* La2 O3 (space group P-3m1), (10-10) biaxial strain, ε = -2.4%: HSE06@PBE calculated lowest direct band-gap energy E_dir 5.735 eV; vs experimental value: La2 O3 (C-form, Ia-3): optical gap 5.6 eV (film, onset of strong absorption, UV absorption edge)
* Ca1 Ni3 O12 Ti4 (space group Im-3): r²SCAN calculated k-mesh bandgap (can be wider than the actual bandgap, values under 0.1 eV given as 0) 1.26 eV
* I1 Pb1 Sb1 Sr1 (space group R3m): rev-vdW-DF2 directional harmonic mean hole mass ⟨1/mh*⟩⁻¹ 0.522 m0
* fluorite-type NiSi2: LAK mean density of states in a window of roughly ±0.2 eV centred on EF 0.270 states/eV per atom, Fermi-surface average of vF 6.666 10⁵ m/s